DFT results

a free pair of neutral nickel and yttrium atoms (for the lowest-energy unrestricted determinant found) was studied in scalar-relativistic r²SCAN, where its mean-square total spin ⟨S²⟩ at a distance of 0.25 Å equals 0.75, its mean-square total spin ⟨S²⟩ at a distance of 0.3 Å equals 0.76, its mean-square total spin ⟨S²⟩ at a distance of 0.35 Å equals 0.76, its mean-square total spin ⟨S²⟩ at a distance of 0.4 Å equals 0.76, its mean-square total spin ⟨S²⟩ at a distance of 0.45 Å equals 0.75 and its mean-square total spin ⟨S²⟩ at a distance of 0.5 Å equals 0.75.

a free pair of neutral chromium and silver atoms (for the lowest-energy unrestricted determinant found) was studied in scalar-relativistic r²SCAN, where its mean-square total spin ⟨S²⟩ at a distance of 0.25 Å equals 1.11, its mean-square total spin ⟨S²⟩ at a distance of 0.3 Å equals 0.75, its mean-square total spin ⟨S²⟩ at a distance of 0.35 Å equals 3.75, its mean-square total spin ⟨S²⟩ at a distance of 0.4 Å equals 3.75, its mean-square total spin ⟨S²⟩ at a distance of 0.45 Å equals 3.76 and its mean-square total spin ⟨S²⟩ at a distance of 0.5 Å equals 3.76.

a free pair of neutral carbon and vanadium atoms (for the lowest-energy unrestricted determinant found) was studied in scalar-relativistic r²SCAN, where its mean-square total spin ⟨S²⟩ at a distance of 1.4 Å equals 1.01.

a free pair of neutral helium and cobalt atoms (for the lowest-energy unrestricted determinant found) was studied in scalar-relativistic r²SCAN, where its mean-square total spin ⟨S²⟩ at a distance of 0.6 Å equals 0.75, its mean-square total spin ⟨S²⟩ at a distance of 0.7 Å equals 0.75, its mean-square total spin ⟨S²⟩ at a distance of 0.8 Å equals 0.76, its mean-square total spin ⟨S²⟩ at a distance of 0.9 Å equals 0.77, its mean-square total spin ⟨S²⟩ at a distance of 1 Å equals 0.83 and its mean-square total spin ⟨S²⟩ at a distance of 1.1 Å equals 0.99.

a free pair of neutral silver and mercury atoms (for the lowest-energy unrestricted determinant found) was studied in scalar-relativistic r²SCAN, where its mean-square total spin ⟨S²⟩ at a distance of 0.9 Å equals 0.75, its mean-square total spin ⟨S²⟩ at a distance of 1 Å equals 3.77, its mean-square total spin ⟨S²⟩ at a distance of 1.1 Å equals 3.77, its mean-square total spin ⟨S²⟩ at a distance of 1.2 Å equals 3.76, its mean-square total spin ⟨S²⟩ at a distance of 1.3 Å equals 0.76 and its mean-square total spin ⟨S²⟩ at a distance of 1.4 Å equals 0.76.

Within scalar-relativistic r²SCAN, an isolated pair of neutral F and Sn atoms (lowest electronic state found, spin-unrestricted) is found to have a mean-square total spin ⟨S²⟩ at a distance of 0.5 Å of 3.76, a mean-square total spin ⟨S²⟩ at a distance of 0.6 Å of 0.75, a mean-square total spin ⟨S²⟩ at a distance of 0.7 Å of 0.76, a mean-square total spin ⟨S²⟩ at a distance of 0.8 Å of 0.76, a mean-square total spin ⟨S²⟩ at a distance of 0.9 Å of 3.75 and a mean-square total spin ⟨S²⟩ at a distance of 1 Å of 3.75.

an isolated pair of neutral Ta and Tl atoms (lowest electronic state found, spin-unrestricted) was studied in scalar-relativistic r²SCAN, where its mean-square total spin ⟨S²⟩ at a distance of 0.45 Å equals 0.00, its mean-square total spin ⟨S²⟩ at a distance of 0.5 Å equals 2.01, its mean-square total spin ⟨S²⟩ at a distance of 0.6 Å equals 2.01, its mean-square total spin ⟨S²⟩ at a distance of 0.7 Å equals 2.05, its mean-square total spin ⟨S²⟩ at a distance of 0.8 Å equals 2.16 and its mean-square total spin ⟨S²⟩ at a distance of 0.9 Å equals 2.26.

a free pair of neutral nitrogen and tin atoms (for the lowest-energy unrestricted determinant found) was studied in scalar-relativistic r²SCAN, where its mean-square total spin ⟨S²⟩ at a distance of 0.45 Å equals 0.76, its mean-square total spin ⟨S²⟩ at a distance of 0.5 Å equals 0.76, its mean-square total spin ⟨S²⟩ at a distance of 0.6 Å equals 0.75, its mean-square total spin ⟨S²⟩ at a distance of 0.7 Å equals 0.75, its mean-square total spin ⟨S²⟩ at a distance of 0.8 Å equals 0.75 and its mean-square total spin ⟨S²⟩ at a distance of 0.9 Å equals 0.75.

an isolated pair of neutral C and Rh atoms (lowest electronic state found, spin-unrestricted) was studied in scalar-relativistic r²SCAN, where its mean-square total spin ⟨S²⟩ at a distance of 0.15 Å equals 3.75, its mean-square total spin ⟨S²⟩ at a distance of 0.2 Å equals 0.76, its mean-square total spin ⟨S²⟩ at a distance of 0.25 Å equals 0.75, its mean-square total spin ⟨S²⟩ at a distance of 0.3 Å equals 0.76, its mean-square total spin ⟨S²⟩ at a distance of 0.35 Å equals 0.76 and its mean-square total spin ⟨S²⟩ at a distance of 0.4 Å equals 0.77.

Within scalar-relativistic r²SCAN, a free pair of neutral zinc and bismuth atoms (for the lowest-energy unrestricted determinant found) is found to have a mean-square total spin ⟨S²⟩ at a distance of 2.4 Å of 3.76, a mean-square total spin ⟨S²⟩ at a distance of 2.6 Å of 3.77 and a mean-square total spin ⟨S²⟩ at a distance of 2.8 Å of 3.77.

a free pair of neutral argon and antimony atoms (for the lowest-energy unrestricted determinant found) was studied in scalar-relativistic r²SCAN, where its mean-square total spin ⟨S²⟩ at a distance of 3.25 Å equals 3.75, its mean-square total spin ⟨S²⟩ at a distance of 3.5 Å equals 3.75 and its mean-square total spin ⟨S²⟩ at a distance of 3.75 Å equals 3.75.

an isolated pair of neutral K and Nb atoms (lowest electronic state found, spin-unrestricted) was studied in scalar-relativistic r²SCAN, where its mean-square total spin ⟨S²⟩ at a distance of 0.6 Å equals 2.01, its mean-square total spin ⟨S²⟩ at a distance of 0.7 Å equals 0.00, its mean-square total spin ⟨S²⟩ at a distance of 0.8 Å equals 2.01, its mean-square total spin ⟨S²⟩ at a distance of 0.9 Å equals 2.01, its mean-square total spin ⟨S²⟩ at a distance of 1 Å equals 2.01 and its mean-square total spin ⟨S²⟩ at a distance of 1.1 Å equals 6.00.

a free pair of neutral beryllium and bromine atoms (for the lowest-energy unrestricted determinant found) was studied in scalar-relativistic r²SCAN, where its mean-square total spin ⟨S²⟩ at a distance of 0.35 Å equals 0.76, its mean-square total spin ⟨S²⟩ at a distance of 0.4 Å equals 0.75, its mean-square total spin ⟨S²⟩ at a distance of 0.45 Å equals 0.75, its mean-square total spin ⟨S²⟩ at a distance of 0.5 Å equals 0.75, its mean-square total spin ⟨S²⟩ at a distance of 0.6 Å equals 0.75 and its mean-square total spin ⟨S²⟩ at a distance of 0.7 Å equals 0.76.

Within scalar-relativistic r²SCAN, a free pair of neutral cadmium and platinum atoms (for the lowest-energy unrestricted determinant found) is found to have a mean-square total spin ⟨S²⟩ at a distance of 0.4 Å of 2.01, a mean-square total spin ⟨S²⟩ at a distance of 0.45 Å of 2.09, a mean-square total spin ⟨S²⟩ at a distance of 0.5 Å of 2.01, a mean-square total spin ⟨S²⟩ at a distance of 0.6 Å of 0.00, a mean-square total spin ⟨S²⟩ at a distance of 0.7 Å of 0.00 and a mean-square total spin ⟨S²⟩ at a distance of 0.8 Å of 0.00.

Within scalar-relativistic r²SCAN, an isolated pair of neutral Li and Cu atoms (lowest electronic state found, spin-unrestricted) is found to have a mean-square total spin ⟨S²⟩ at a distance of 0.7 Å of 0.00, a mean-square total spin ⟨S²⟩ at a distance of 0.8 Å of 0.00, a mean-square total spin ⟨S²⟩ at a distance of 0.9 Å of 0.00, a mean-square total spin ⟨S²⟩ at a distance of 1 Å of 0.00, a mean-square total spin ⟨S²⟩ at a distance of 1.1 Å of 0.00 and a mean-square total spin ⟨S²⟩ at a distance of 1.2 Å of 0.00.

an isolated pair of neutral Se and Pt atoms (lowest electronic state found, spin-unrestricted) was studied in scalar-relativistic r²SCAN, where its mean-square total spin ⟨S²⟩ at a distance of 1.4 Å equals 2.02, its mean-square total spin ⟨S²⟩ at a distance of 1.5 Å equals 2.02, its mean-square total spin ⟨S²⟩ at a distance of 1.6 Å equals 2.02, its mean-square total spin ⟨S²⟩ at a distance of 1.8 Å equals 2.02 and its mean-square total spin ⟨S²⟩ at a distance of 2 Å equals 2.02.

Within scalar-relativistic r²SCAN, an isolated pair of neutral S and Ge atoms (lowest electronic state found, spin-unrestricted) is found to have a mean-square total spin ⟨S²⟩ at a distance of 0.2 Å of 2.00, a mean-square total spin ⟨S²⟩ at a distance of 0.25 Å of 2.00, a mean-square total spin ⟨S²⟩ at a distance of 0.3 Å of 0.00, a mean-square total spin ⟨S²⟩ at a distance of 0.35 Å of 2.01, a mean-square total spin ⟨S²⟩ at a distance of 0.4 Å of 2.01 and a mean-square total spin ⟨S²⟩ at a distance of 0.45 Å of 2.01.

an isolated pair of neutral Ga and Cs atoms (lowest electronic state found, spin-unrestricted) was studied in scalar-relativistic r²SCAN, where its mean-square total spin ⟨S²⟩ at a distance of 1.3 Å equals 2.01, its mean-square total spin ⟨S²⟩ at a distance of 1.4 Å equals 2.01, its mean-square total spin ⟨S²⟩ at a distance of 1.5 Å equals 2.01, its mean-square total spin ⟨S²⟩ at a distance of 1.6 Å equals 2.01, its mean-square total spin ⟨S²⟩ at a distance of 1.8 Å equals 2.01 and its mean-square total spin ⟨S²⟩ at a distance of 2 Å equals 2.01.

a free pair of neutral boron and fluorine atoms (for the lowest-energy unrestricted determinant found) was studied in scalar-relativistic r²SCAN, where its mean-square total spin ⟨S²⟩ at a distance of 0.25 Å equals 2.00, its mean-square total spin ⟨S²⟩ at a distance of 0.3 Å equals 2.00, its mean-square total spin ⟨S²⟩ at a distance of 0.35 Å equals 2.00, its mean-square total spin ⟨S²⟩ at a distance of 0.4 Å equals 0.76, its mean-square total spin ⟨S²⟩ at a distance of 0.45 Å equals 0.00 and its mean-square total spin ⟨S²⟩ at a distance of 0.5 Å equals 0.00.

a free pair of neutral helium and yttrium atoms (for the lowest-energy unrestricted determinant found) was studied in scalar-relativistic r²SCAN, where its mean-square total spin ⟨S²⟩ at a distance of 0.07 Å equals 8.75, its mean-square total spin ⟨S²⟩ at a distance of 0.1 Å equals 8.75, its mean-square total spin ⟨S²⟩ at a distance of 0.125 Å equals 8.75, its mean-square total spin ⟨S²⟩ at a distance of 0.15 Å equals 3.76, its mean-square total spin ⟨S²⟩ at a distance of 0.2 Å equals 8.75 and its mean-square total spin ⟨S²⟩ at a distance of 0.25 Å equals 8.75.

Within scalar-relativistic r²SCAN, a free pair of neutral palladium and barium atoms (for the lowest-energy unrestricted determinant found) is found to have a mean-square total spin ⟨S²⟩ at a distance of 1.4 Å of 0.00, a mean-square total spin ⟨S²⟩ at a distance of 1.5 Å of 0.00, a mean-square total spin ⟨S²⟩ at a distance of 1.6 Å of 0.00, a mean-square total spin ⟨S²⟩ at a distance of 1.8 Å of 0.00, a mean-square total spin ⟨S²⟩ at a distance of 2 Å of 0.00 and a mean-square total spin ⟨S²⟩ at a distance of 2.2 Å of 0.00.

Within scalar-relativistic r²SCAN, a free pair of neutral beryllium and fluorine atoms (for the lowest-energy unrestricted determinant found) is found to have a mean-square total spin ⟨S²⟩ at a distance of 0.6 Å of 0.75, a mean-square total spin ⟨S²⟩ at a distance of 0.7 Å of 0.75, a mean-square total spin ⟨S²⟩ at a distance of 0.8 Å of 0.75, a mean-square total spin ⟨S²⟩ at a distance of 0.9 Å of 0.75, a mean-square total spin ⟨S²⟩ at a distance of 1 Å of 0.75 and a mean-square total spin ⟨S²⟩ at a distance of 1.1 Å of 0.75.

a free pair of neutral neon and zirconium atoms (for the lowest-energy unrestricted determinant found) was studied in scalar-relativistic r²SCAN, where its mean-square total spin ⟨S²⟩ at a distance of 0.2 Å equals 0.00, its mean-square total spin ⟨S²⟩ at a distance of 0.25 Å equals 0.00, its mean-square total spin ⟨S²⟩ at a distance of 0.3 Å equals 0.00, its mean-square total spin ⟨S²⟩ at a distance of 0.35 Å equals 0.00, its mean-square total spin ⟨S²⟩ at a distance of 0.4 Å equals 0.00 and its mean-square total spin ⟨S²⟩ at a distance of 0.45 Å equals 0.00.

a free pair of neutral hydrogen and ruthenium atoms (for the lowest-energy unrestricted determinant found) was studied in scalar-relativistic r²SCAN, where its mean-square total spin ⟨S²⟩ at a distance of 0.25 Å equals 3.75, its mean-square total spin ⟨S²⟩ at a distance of 0.3 Å equals 3.75, its mean-square total spin ⟨S²⟩ at a distance of 0.35 Å equals 3.75, its mean-square total spin ⟨S²⟩ at a distance of 0.4 Å equals 3.75, its mean-square total spin ⟨S²⟩ at a distance of 0.45 Å equals 3.75 and its mean-square total spin ⟨S²⟩ at a distance of 0.5 Å equals 3.75.